Computed values

Within DFT-PBEsol, InGeSb [R3m] (remark: without LO-TO splitting) is found to have a highest optical phonon frequency at Γ of 166 1/cm.